Calculated properties

Within TASK, Ga on As's site near the interface of Al2O3 on cation-terminated In0.5Ga0.5As(001) (8.0 Å into the In0.5Ga0.5As from interface 1, the upper cation-terminated (001) face of In0.5Ga0.5As against Al2O3, at a site bonded to 2 Ga + 2 In) (remark: one site in one model; the same calculation in HSE06 missed its lab check) is found to have a transition level above valence band of In0.5Ga0.5As (0/-1) of 0.36 eV and a transition level above valence band of In0.5Ga0.5As (-1/-2) of 0.76 eV.
Within HISS, P on In's site near the interface of pseudomorphic In0.5Ga0.5As on InP(001) (3.8 Å into the InP from interface 1, at a site bonded to 4 P) (remark: one site in one model; one charge is only metastable; the same calculation in HSE06 missed its lab check) is found to have a transition level above valence band of In0.5Ga0.5As (0/-1) of 1.48 eV.